crystal & space group & method & remark & mixing enthalpy with respect to P63mc Al$_3$GaN$_4$ and P63mc Al$_3$GaP$_4$ [meV per atom] \\
\hline
Al6Ga2P7N & Cm & PBEsol & doubtful: it includes the strain energy of another functional's geometry & 83.13 \\
Al3GaP2N2 & Cmc21 & PBE & - & 171.6 \\